Q: What does transition-state theory on r2SCAN+rVV10 give for the reaction O-[C3H9Si]* + Hf(NMe2)4 → O-Hf(NMe2)3* + [C3H9Si]NMe2 (Hf(NMe2)4 = tetrakis(dimethylamido)hafnium) at a full inhibitor layer of methoxytrimethylsilane (bound by SiMe3(OMe) + H* → SiC3H9* + CH4O; 2.5 per nm²), less one molecule per cell, on a-HfO2 (6.7 OH/nm²) (supercell area 1.19 nm², p_gas = 10 Pa) (remark: not checked against measurements; one patch of a glass that a learned potential made; with estimated vibrations)?
A: The base-10 logarithm of the Arrhenius A factor for reaction from the adsorbed precursor state in s⁻¹ at 250 °C is 7.5 and the log10(k/s⁻¹) from the adsorbed state at 250 °C is -6.2.

Task: estimate the transition-state theory on r2SCAN+rVV10 result for the reaction [C5H9O2]* + Hf(NMe2)4 → NMe2* + [C5H9O2]Hf(NMe2)3* (Hf(NMe2)4 = tetrakis(dimethylamido)hafnium) at a full inhibitor layer of pivalic acid (bound by tBuCOOH → C5H9O2* + ½ H2; 3.8 per nm²), less one molecule per cell, on clean Ru(0001) (supercell area 1.57 nm², p_gas = 10 Pa) (remark: not checked against measurements; with estimated vibrations).
Answer: base-10 logarithm of the Arrhenius A factor for reaction from the adsorbed precursor state in s⁻¹ at 250 °C 8.6 and log10(k/s⁻¹) from the adsorbed state at 250 °C -8.1

Q: What does transition-state theory on r2SCAN+rVV10 give for the reaction [C11H19O2]* + Ru(EtCp)2 → EtCp* + [C11H19O2]Ru(EtCp) (Ru(EtCp)2 = bis(ethylcyclopentadienyl)ruthenium) at a full inhibitor layer of 2,2,6,6-tetramethyl-3,5-heptanedione (enol) (bound by Hthd + NH2* → C11H19O2* + NH3; 1.7 per nm²) on a-Si3N4 with 4.3 NH2/nm² and 4.3 NH/nm² (supercell area 1.16 nm², p_gas = 10 Pa) (remark: not checked against measurements; from a constrained structure, not a true saddle; its edge-sharing tetrahedra may be unusually reactive; one patch of a glass that a learned potential made; the slab has a lower form; with estimated vibrations)?
A: The base-10 logarithm of the Arrhenius A factor for reaction from the adsorbed precursor state in s⁻¹ at 250 °C is 12.9 and the log10(k/s⁻¹) from the adsorbed state at 250 °C is -88.3.

Q: What does transition-state theory on r2SCAN+rVV10 give for the reaction O-H* + HfCp(NMe2)3 → O-Hf(C5H5)(NMe2)2* + HNMe2 (HfCp(NMe2)3 = (cyclopentadienyl)tris(dimethylamido)hafnium) at a full inhibitor layer of 1,2,4-triazole (bound by triazole + OH* → C2H2N3* + H2O; 3.4 per nm²) on a-SiO2 (4.1 OH/nm²) (supercell area 1.45 nm², p_gas = 10 Pa) (remark: not checked against measurements; from a constrained structure, not a true saddle; one patch of a glass that a learned potential made; the slab has a lower form; with estimated vibrations)?
A: The base-10 logarithm of the Arrhenius A factor for reaction from the adsorbed precursor state in s⁻¹ at 250 °C is 10.2 and the log10(k/s⁻¹) from the adsorbed state at 250 °C is -7.1.

Q: What does transition-state theory on r2SCAN+rVV10 give for the reaction HfCl4 → HfCl3* + Cl* at a full inhibitor layer of butyl(dimethylamino)dimethylsilane (bound by SiMe2(nBu)(NMe2) → SiC8H20N* + ½ H2; 2.0 per nm²), less one molecule per cell, on clean W(110) (supercell area 1.48 nm², p_gas = 10 Pa) (remark: not checked against measurements; from a constrained structure, not a true saddle; the rate leaves out the wait in a deeper state, so may be far too fast; the top may be a constrained point on the way into the layer; with estimated vibrations)?
A: The base-10 logarithm of the Arrhenius A factor for reaction from the adsorbed precursor state in s⁻¹ at 250 °C is 12.1 and the log10(k/s⁻¹) from the adsorbed state at 250 °C is 11.3.

Task: estimate the transition-state theory on r2SCAN+rVV10 result for the reaction [C4H9S]* + HfCp2Cl2 → Cl* + [C4H9S]Hf(C5H5)2Cl (HfCp2Cl2 = dichlorobis(cyclopentadienyl)hafnium) at a full inhibitor layer of butanethiol (bound by BuSH → C4H9S* + ½ H2; 6.1 per nm²), less one molecule per cell, on clean Cu(111) (supercell area 1.48 nm², p_gas = 10 Pa) (remark: not checked against measurements; an inhibitor lifts off the surface, over an unknown barrier; from a constrained structure, not a true saddle; with estimated vibrations).
Answer: base-10 logarithm of the Arrhenius A factor for reaction from the adsorbed precursor state in s⁻¹ at 250 °C 12.6 and log10(k/s⁻¹) from the adsorbed state at 250 °C -18.5

Q: What does transition-state theory on r2SCAN+rVV10 give for the reaction O-H* + MoOF4 → O-MoOF3* + HF at a full inhibitor layer of aniline (bound by aniline + OH* → C6H6N* + H2O; 4.5 per nm²), less one molecule per cell, on a-Al2O3 (7.2 OH/nm²) (supercell area 1.11 nm², p_gas = 10 Pa) (remark: not checked against measurements; a higher saddle may lie on the way; one patch of a glass that a learned potential made; the slab has a lower form; with estimated vibrations)?
A: The base-10 logarithm of the Arrhenius A factor for reaction from the adsorbed precursor state in s⁻¹ at 400 °C is 13.2 and the log10(k/s⁻¹) from the adsorbed state at 400 °C is 2.6.

Task: estimate the transition-state theory on r2SCAN+rVV10 result for the reaction O-[C3H9Si]* + MoO2Cl2 → O-MoO2Cl* + [C3H9Si]Cl at a full inhibitor layer of (dimethylamino)trimethylsilane (bound by SiMe3(NMe2) + H* → SiC3H9* + C2H7N; 3.0 per nm²), less one molecule per cell, on monoclinic ZrO2(-111), hydroxylated (4.5 bridging OH per nm²) (supercell area 1.33 nm², p_gas = 10 Pa) (remark: not checked against measurements; with estimated vibrations).
Answer: base-10 logarithm of the Arrhenius A factor for reaction from the adsorbed precursor state in s⁻¹ at 400 °C 13.2 and log10(k/s⁻¹) from the adsorbed state at 400 °C 3.0